Calculated properties

Q: What does PBE give for InBi (F-43m) (-2.4% biaxial strain in (110), no Poisson relaxation) (remark: doubtful)?
A: The DOS within ~0.2 eV of EF is 0.099 states/eV per atom.

Q: What does PBE give for Co3Mn2S2 (R-3m) (-3% biaxial strain in the (0001) plane)?
A: The DOS within ~0.2 eV of EF is 0.766 states/eV per atom, the spin polarization near EF is 68.14 % and the maximum local spin moment is 3.515 μB.

Q: What does PBEsol give for VSi4C5 (P3m1)?
A: The DOS within ~0.2 eV of EF is 0.258 states/eV per atom, the spin polarization near EF is -11.78 % and the maximum local spin moment is 0.408 μB.

Q: What does PBE give for Ta5NbN3 (Cm) (+1% biaxial strain in the (001) plane)?
A: The DOS within ~0.2 eV of EF is 0.370 states/eV per atom, the E_strain is 3.361 meV/atom and the average in-plane stress (tensile positive) is 4.262 GPa.

Q: What does r2SCAN give for Pt6AgIn (P4/mmm) (-1% biaxial strain parallel to (110))?
A: The DOS within ~0.2 eV of EF is 0.850 states/eV per atom, the E_strain is 2.443 meV/atom and the average in-plane stress (tensile positive) is -2.451 GPa.

Task: estimate the r2SCAN result for Ag3In4 (I4/mmm) (+1.5% strain along [001], no Poisson relaxation).
Answer: DOS within ~0.2 eV of EF 0.353 states/eV per atom, E_strain 1.025 meV/atom and axial stress under uniaxial loading (tensile positive) 0.887 GPa

Task: estimate the r2SCAN result for Ru2Co (P63/mmc).
Answer: DOS within ~0.2 eV of EF 0.883 states/eV per atom, spin polarization near EF -8.65 % and maximum local spin moment 1.632 μB

Q: What does LDA give for AlGeSiO6 (P2)?
A: The DOS within ~0.2 eV of EF is 0.754 states/eV per atom.

Task: estimate the r2SCAN result for bcc Ta.
Answer: DOS within ~0.2 eV of EF 1.262 states/eV per atom and Fermi velocity averaged over the Fermi surface 6.204 10⁵ m/s

Q: What does PBE give for ZrPt3Si3Ge (Pm)?
A: The DOS within ~0.2 eV of EF is 0.474 states/eV per atom.

Task: estimate the PBEsol result for Pb2Cd2SeTe3 (Pmmm) (remark: doubtful).
Answer: DOS within ~0.2 eV of EF 0.214 states/eV per atom

Task: estimate the r2SCAN result for FeNi2TeO6 (R3) (remark: not the ground state).
Answer: DOS within ~0.2 eV of EF 0.109 states/eV per atom, spin polarization near EF -76.44 % and maximum local spin moment 3.963 μB